Relaxed structures from a DFT study of SiH3SiH2SiH2 adsorbed on Si-terminated tetragonal MoSi2(112) precovered with 8.1 Cl per nm²

They can include metastable forms and reference structures, such as a clean host or a free molecule. Learned potentials proposed many of the starting structures, and made any amorphous part.

A slab (Cl10H7Mo24Si63), relaxed in rev-vdW-DF2 with the first 48 atoms held:
104
Lattice="12.8556 0 0 -3.222 9.6417 0 0 0 27.5" pbc="T T F"
Si 3.178 3.18 6
Si 9.606 3.18 6
Si -0.039 6.394 6
Si 6.389 6.394 6
Si 3.172 9.608 6
Si 9.6 9.608 6
Si 5.609 2.397 6.673
Si 12.036 2.397 6.673
Si 2.392 5.611 6.673
Si 8.82 5.611 6.673
Si -0.825 8.825 6.673
Si 5.603 8.825 6.673
Mo 1.581 1.583 7.321
Mo 8.009 1.583 7.321
Mo 4.793 4.797 7.321
Mo 11.22 4.797 7.321
Mo 1.576 8.011 7.321
Mo 8.004 8.011 7.321
Si 3.982 0.769 7.968
Si 10.41 0.769 7.968
Si 0.765 3.983 7.968
Si 7.193 3.983 7.968
Si 3.977 7.197 7.968
Si 10.404 7.197 7.968
Si 3.196 3.199 8.641
Si 9.624 3.199 8.641
Si -0.02 6.413 8.641
Si 6.407 6.413 8.641
Si 3.191 9.627 8.641
Si 9.619 9.627 8.641
Mo 5.597 2.385 9.289
Mo 12.024 2.385 9.289
Mo 2.38 5.599 9.289
Mo 8.808 5.599 9.289
Mo -0.836 8.813 9.289
Mo 5.591 8.813 9.289
Si 1.57 1.571 9.937
Si 7.997 1.571 9.937
Si 4.781 4.785 9.937
Si 11.209 4.785 9.937
Si 1.564 7.999 9.937
Si 7.992 7.999 9.937
Si 4 0.787 10.609
Si 10.428 0.787 10.609
Si 0.784 4.001 10.609
Si 7.212 4.001 10.609
Si 3.995 7.215 10.609
Si 10.423 7.215 10.609
Mo 3.202 3.176 11.243
Mo 9.608 3.193 11.225
Mo 3.175 9.626 11.235
Mo -0.021 6.413 11.257
Mo 6.403 6.394 11.277
Mo 9.608 9.607 11.275
Si 5.593 2.369 11.912
Si 2.421 5.606 11.868
Si 8.753 5.665 11.87
Si -0.821 8.823 11.914
Si 5.586 8.831 11.892
Si 12.007 2.37 12.032
Si 8.053 1.603 12.522
Si -1.46 4.74 12.529
Si 1.589 1.599 12.599
Si 4.826 4.766 12.713
Si 1.625 8.065 12.652
Si 8.048 8.026 12.783
Mo 3.991 7.236 13.113
Mo 3.999 0.775 13.247
Mo 10.382 0.795 13.197
Mo 7.264 3.93 13.203
Mo 0.876 4.042 13.156
Mo -2.384 7.216 13.176
Si 3.187 3.22 13.806
Si 0.085 6.342 13.807
Si 6.294 6.673 13.82
Si -3 9.549 13.813
Si 9.578 4.871 13.94
Si 6.107 2.025 14.431
Si 2.967 9.248 14.414
Si 9.27 2.642 14.491
Si 2.746 5.539 14.496
Si -0.445 8.512 14.548
Si 5.521 8.981 14.54
Si 11.788 1.354 15.129
Cl -0.015 3.242 15.396
Cl 6.732 5.253 15.381
Cl 3.037 1.806 15.48
Cl 9.805 6.375 15.553
Cl 2.402 8.696 16.39
Cl 5.905 2.4 16.487
Cl 9.143 2.785 16.589
Cl 2.894 5.26 16.563
Cl 5.732 8.606 16.593
H -0.174 5.453 16.805
Si -0.836 8.531 16.912
H -2.308 8.744 17.037
Cl 11.783 0.801 17.112
H 3.064 0.012 17.623
Si -0.351 6.456 17.896
H 9.415 5.897 18.522
H 0.91 6.529 18.695
Si 10.707 5.811 19.265
H 10.898 4.408 19.742
H -2.214 6.72 20.448

A slab (Cl10H7Mo24Si63), relaxed in rev-vdW-DF2 with the first 48 atoms held:
104
Lattice="12.8556 0 0 -3.222 9.6417 0 0 0 27.5" pbc="T T F"
Si 3.178 3.18 6
Si 9.606 3.18 6
Si -0.039 6.394 6
Si 6.389 6.394 6
Si 3.172 9.608 6
Si 9.6 9.608 6
Si 5.609 2.397 6.673
Si 12.036 2.397 6.673
Si 2.392 5.611 6.673
Si 8.82 5.611 6.673
Si -0.825 8.825 6.673
Si 5.603 8.825 6.673
Mo 1.581 1.583 7.321
Mo 8.009 1.583 7.321
Mo 4.793 4.797 7.321
Mo 11.22 4.797 7.321
Mo 1.576 8.011 7.321
Mo 8.004 8.011 7.321
Si 3.982 0.769 7.968
Si 10.41 0.769 7.968
Si 0.765 3.983 7.968
Si 7.193 3.983 7.968
Si 3.977 7.197 7.968
Si 10.404 7.197 7.968
Si 3.196 3.199 8.641
Si 9.624 3.199 8.641
Si -0.02 6.413 8.641
Si 6.407 6.413 8.641
Si 3.191 9.627 8.641
Si 9.619 9.627 8.641
Mo 5.597 2.385 9.289
Mo 12.024 2.385 9.289
Mo 2.38 5.599 9.289
Mo 8.808 5.599 9.289
Mo -0.836 8.813 9.289
Mo 5.591 8.813 9.289
Si 1.57 1.571 9.937
Si 7.997 1.571 9.937
Si 4.781 4.785 9.937
Si 11.209 4.785 9.937
Si 1.564 7.999 9.937
Si 7.992 7.999 9.937
Si 4 0.787 10.609
Si 10.428 0.787 10.609
Si 0.784 4.001 10.609
Si 7.212 4.001 10.609
Si 3.995 7.215 10.609
Si 10.423 7.215 10.609
Mo 9.608 3.197 11.239
Mo -0.037 6.405 11.22
Mo 6.413 6.392 11.248
Mo 3.187 3.177 11.273
Mo 3.189 9.628 11.252
Mo 9.614 9.608 11.277
Si 5.61 2.396 11.91
Si 12.019 2.401 11.892
Si 8.803 5.586 11.906
Si 5.634 8.818 11.869
Si -0.89 8.879 11.871
Si 2.363 5.584 12.03
Si -1.59 4.816 12.523
Si 1.747 7.953 12.521
Si 4.799 4.822 12.601
Si 8.056 1.642 12.66
Si 8.036 7.981 12.719
Si 1.628 1.596 12.784
Mo 10.419 0.807 13.12
Mo 4.053 0.784 13.178
Mo 0.748 4.005 13.195
Mo -2.379 7.146 13.198
Mo 4.079 7.26 13.154
Mo 7.205 3.995 13.251
Si 12.724 0.24 13.815
Si 3.439 3.123 13.802
Si 6.396 6.452 13.824
Si 3.292 9.572 13.791
Si -0.066 8.06 13.935
Si 9.42 2.846 14.399
Si 9.304 5.26 14.418
Si 11.973 2.545 14.541
Si -0.373 5.834 14.491
Si 5.87 8.792 14.506
Si 5.977 2.108 14.553
Si 2.17 4.577 15.124
Cl 3.162 6.5 15.417
Cl 9.953 8.473 15.377
Cl 6.226 5.001 15.488
Cl 0.184 9.514 15.549
Cl 8.877 2.31 16.39
Cl 9.113 5.656 16.469
Cl -0.659 2.177 16.594
Cl -0.483 5.923 16.59
Cl 5.858 8.531 16.583
Si 5.716 1.909 16.934
Cl 2.278 3.93 17.079
H 6.292 0.538 17.15
H 4.24 1.785 17.152
H 7.33 4.467 18.22
Si 6.451 3.347 18.649
H 5.211 3.921 19.265
H 8.761 1.355 19.52
Si 7.554 1.944 20.173
H 6.636 0.836 20.572
H 7.971 2.69 21.397

A slab (Cl10H7Mo24Si63), relaxed in rev-vdW-DF2 with the first 48 atoms held:
104
Lattice="12.8556 0 0 -3.222 9.6417 0 0 0 27.5" pbc="T T F"
Si 3.178 3.18 6
Si 9.606 3.18 6
Si -0.039 6.394 6
Si 6.389 6.394 6
Si 3.172 9.608 6
Si 9.6 9.608 6
Si 5.609 2.397 6.673
Si 12.036 2.397 6.673
Si 2.392 5.611 6.673
Si 8.82 5.611 6.673
Si -0.825 8.825 6.673
Si 5.603 8.825 6.673
Mo 1.581 1.583 7.321
Mo 8.009 1.583 7.321
Mo 4.793 4.797 7.321
Mo 11.22 4.797 7.321
Mo 1.576 8.011 7.321
Mo 8.004 8.011 7.321
Si 3.982 0.769 7.968
Si 10.41 0.769 7.968
Si 0.765 3.983 7.968
Si 7.193 3.983 7.968
Si 3.977 7.197 7.968
Si 10.404 7.197 7.968
Si 3.196 3.199 8.641
Si 9.624 3.199 8.641
Si -0.02 6.413 8.641
Si 6.407 6.413 8.641
Si 3.191 9.627 8.641
Si 9.619 9.627 8.641
Mo 5.597 2.385 9.289
Mo 12.024 2.385 9.289
Mo 2.38 5.599 9.289
Mo 8.808 5.599 9.289
Mo -0.836 8.813 9.289
Mo 5.591 8.813 9.289
Si 1.57 1.571 9.937
Si 7.997 1.571 9.937
Si 4.781 4.785 9.937
Si 11.209 4.785 9.937
Si 1.564 7.999 9.937
Si 7.992 7.999 9.937
Si 4 0.787 10.609
Si 10.428 0.787 10.609
Si 0.784 4.001 10.609
Si 7.212 4.001 10.609
Si 3.995 7.215 10.609
Si 10.423 7.215 10.609
Mo 3.197 3.186 11.228
Mo 9.605 3.194 11.237
Mo 3.186 9.619 11.224
Mo -0.019 6.414 11.293
Mo 6.398 6.386 11.269
Mo 9.597 9.62 11.266
Si 5.609 2.366 11.88
Si 2.399 5.609 11.881
Si 8.75 5.665 11.887
Si -0.817 8.809 11.905
Si 5.581 8.824 11.891
Si 12.014 2.38 12.027
Si 8.017 1.603 12.524
Si -1.472 4.723 12.546
Si 1.593 1.597 12.672
Si 4.787 4.754 12.694
Si 1.63 8.066 12.666
Si 8.011 8.002 12.769
Mo 4.003 0.78 13.123
Mo 3.999 7.217 13.104
Mo 10.382 0.8 13.205
Mo 7.222 3.922 13.219
Mo 0.894 4.045 13.167
Mo -2.383 7.275 13.195
Si 3.237 3.08 13.791
Si 6.287 6.632 13.822
Si -3.205 9.603 13.787
Si -0.089 6.293 13.935
Si 9.564 4.824 13.96
Si 2.989 9.325 14.354
Si 5.754 2.163 14.452
Si 9.108 2.588 14.521
Si 2.853 5.409 14.479
Si 5.531 8.942 14.525
Si -0.901 9.08 14.55
Si 11.673 1.522 15.138
Cl 0.022 3.299 15.435
Cl 6.7 5.224 15.4
Cl 9.72 6.4 15.509
Cl 0.232 6.612 16.031
Cl 2.607 8.803 16.359
Cl 5.367 2.45 16.49
Cl 3.139 5.141 16.534
Cl 8.737 2.571 16.582
Cl 5.856 8.498 16.551
H 1.686 1.285 16.933
Si -1.078 9.498 16.899
Cl 11.597 0.998 17.121
H 0.315 9.487 17.424
H 9.121 7.899 17.938
H -1.608 5.053 18.051
Si -2.336 8.163 18.392
Si -1.339 6.135 19.046
H 0.136 6.292 19.216
H -2.426 9.042 19.607
H 10.922 5.73 20.356

A slab (Cl10H7Mo24Si63), relaxed in rev-vdW-DF2 with the first 48 atoms held:
104
Lattice="12.8556 0 0 -3.222 9.6417 0 0 0 27.5" pbc="T T F"
Si 3.178 3.18 6
Si 9.606 3.18 6
Si -0.039 6.394 6
Si 6.389 6.394 6
Si 3.172 9.608 6
Si 9.6 9.608 6
Si 5.609 2.397 6.673
Si 12.036 2.397 6.673
Si 2.392 5.611 6.673
Si 8.82 5.611 6.673
Si -0.825 8.825 6.673
Si 5.603 8.825 6.673
Mo 1.581 1.583 7.321
Mo 8.009 1.583 7.321
Mo 4.793 4.797 7.321
Mo 11.22 4.797 7.321
Mo 1.576 8.011 7.321
Mo 8.004 8.011 7.321
Si 3.982 0.769 7.968
Si 10.41 0.769 7.968
Si 0.765 3.983 7.968
Si 7.193 3.983 7.968
Si 3.977 7.197 7.968
Si 10.404 7.197 7.968
Si 3.196 3.199 8.641
Si 9.624 3.199 8.641
Si -0.02 6.413 8.641
Si 6.407 6.413 8.641
Si 3.191 9.627 8.641
Si 9.619 9.627 8.641
Mo 5.597 2.385 9.289
Mo 12.024 2.385 9.289
Mo 2.38 5.599 9.289
Mo 8.808 5.599 9.289
Mo -0.836 8.813 9.289
Mo 5.591 8.813 9.289
Si 1.57 1.571 9.937
Si 7.997 1.571 9.937
Si 4.781 4.785 9.937
Si 11.209 4.785 9.937
Si 1.564 7.999 9.937
Si 7.992 7.999 9.937
Si 4 0.787 10.609
Si 10.428 0.787 10.609
Si 0.784 4.001 10.609
Si 7.212 4.001 10.609
Si 3.995 7.215 10.609
Si 10.423 7.215 10.609
Mo 3.183 3.189 11.242
Mo 9.592 3.195 11.247
Mo 3.178 9.624 11.231
Mo -0.027 6.393 11.264
Mo 6.419 6.391 11.293
Mo 9.602 9.606 11.273
Si 5.606 2.388 11.878
Si 8.764 5.659 11.878
Si -0.808 8.823 11.852
Si 5.568 8.813 11.89
Si 11.977 2.363 12.035
Si 2.408 5.593 12.001
Si -1.458 4.736 12.529
Si 7.992 1.608 12.557
Si 1.605 1.611 12.655
Si 4.797 4.788 12.745
Si 8.048 8.02 12.706
Si 1.663 8.064 12.664
Mo 3.995 0.794 13.111
Mo 4.036 7.252 13.148
Mo 10.357 0.76 13.184
Mo 0.85 3.993 13.24
Mo -2.366 7.236 13.173
Mo 7.236 3.952 13.286
Si 3.218 3.164 13.812
Si 0.016 6.563 13.77
Si 6.369 6.59 13.818
Si -3.111 9.556 13.772
Si 9.59 4.818 13.95
Si 2.948 9.496 14.315
Si 5.557 2.343 14.476
Si 9.207 2.576 14.47
Si -0.712 8.915 14.493
Si 5.384 9.064 14.484
Si 1.592 5.445 15.094
Si 11.646 1.203 15.192
H 7.256 4.012 15.163
Cl -0.172 3.073 15.429
Cl 3.475 6.323 15.401
Cl 9.956 6.375 15.53
Si 6.812 5.444 15.765
H 5.427 5.105 16.163
Cl 2.311 8.997 16.286
Cl 8.823 2.406 16.547
Cl 5.604 8.616 16.539
Cl 5.244 2.529 16.56
Cl -1.01 8.909 16.561
Cl 11.76 0.577 17.144
Cl 0.983 5.454 17.078
H 8.255 7.44 17.726
Si 7.839 6.013 17.823
H 10.734 4.549 17.924
H 6.631 5.943 18.712
Si 9.574 4.781 18.829
H 9.068 3.491 19.376
H 10.012 5.647 19.968

A slab (Cl10Mo24Si60), relaxed in rev-vdW-DF2 with the first 48 atoms held:
94
Lattice="12.8556 0 0 -3.222 9.6417 0 0 0 27.5" pbc="T T F"
Si 3.178 3.18 6
Si 9.606 3.18 6
Si -0.039 6.394 6
Si 6.389 6.394 6
Si 3.172 9.608 6
Si 9.6 9.608 6
Si 5.609 2.397 6.673
Si 12.036 2.397 6.673
Si 2.392 5.611 6.673
Si 8.82 5.611 6.673
Si -0.825 8.825 6.673
Si 5.603 8.825 6.673
Mo 1.581 1.583 7.321
Mo 8.009 1.583 7.321
Mo 4.793 4.797 7.321
Mo 11.22 4.797 7.321
Mo 1.576 8.011 7.321
Mo 8.004 8.011 7.321
Si 3.982 0.769 7.968
Si 10.41 0.769 7.968
Si 0.765 3.983 7.968
Si 7.193 3.983 7.968
Si 3.977 7.197 7.968
Si 10.404 7.197 7.968
Si 3.196 3.199 8.641
Si 9.624 3.199 8.641
Si -0.02 6.413 8.641
Si 6.407 6.413 8.641
Si 3.191 9.627 8.641
Si 9.619 9.627 8.641
Mo 5.597 2.385 9.289
Mo 12.024 2.385 9.289
Mo 2.38 5.599 9.289
Mo 8.808 5.599 9.289
Mo -0.836 8.813 9.289
Mo 5.591 8.813 9.289
Si 1.57 1.571 9.937
Si 7.997 1.571 9.937
Si 4.781 4.785 9.937
Si 11.209 4.785 9.937
Si 1.564 7.999 9.937
Si 7.992 7.999 9.937
Si 4 0.787 10.609
Si 10.428 0.787 10.609
Si 0.784 4.001 10.609
Si 7.212 4.001 10.609
Si 3.995 7.215 10.609
Si 10.423 7.215 10.609
Mo 9.604 3.193 11.226
Mo 3.171 9.623 11.234
Mo 3.202 3.179 11.252
Mo -0.026 6.41 11.266
Mo 6.405 6.391 11.282
Mo 9.605 9.604 11.265
Si -0.853 8.855 11.834
Si 5.604 2.377 11.887
Si 2.413 5.592 11.882
Si 8.761 5.658 11.881
Si 5.585 8.824 11.899
Si 12.005 2.364 12.035
Si 8.043 1.606 12.534
Si -1.478 4.722 12.53
Si 1.593 1.607 12.612
Si 1.667 8.052 12.636
Si 4.833 4.765 12.699
Si 8.043 8.018 12.796
Mo 3.987 7.215 13.122
Mo 4.022 0.808 13.229
Mo 10.378 0.792 13.198
Mo 7.266 3.934 13.202
Mo 0.871 4.02 13.169
Mo -2.386 7.22 13.166
Si 0.083 6.262 13.827
Si 6.285 6.695 13.83
Si -3.039 9.559 13.791
Si 3.208 3.155 13.88
Si 9.588 4.902 13.991
Si -0.383 8.483 14.229
Si 6.008 2.114 14.437
Si 2.952 9.281 14.415
Si 9.272 2.651 14.478
Si 2.761 5.489 14.52
Si 5.462 9.017 14.549
Si 11.785 1.341 15.143
Cl -0.048 3.241 15.443
Cl 6.782 5.286 15.38
Cl 2.94 1.64 15.561
Cl 9.954 6.347 15.635
Cl 2.22 8.755 16.339
Cl 5.839 2.461 16.494
Cl 9.149 2.698 16.582
Cl 2.708 5.312 16.599
Cl 5.653 8.636 16.603
Cl 11.926 0.617 17.068
